DFT results

DFT (PBEsol) gives vanadium tantalum oxide (VTaO4) in I4_1md a density of states within about 0.4 eV of the Fermi energy of 0.354 states/eV per atom, a spin polarisation near the Fermi level of 94.01 %, a highest phonon frequency at q = 0 for the cell used in the calculation of 797.2 cm-1 and a maximum atom-resolved spin moment of 1.496 μ_B.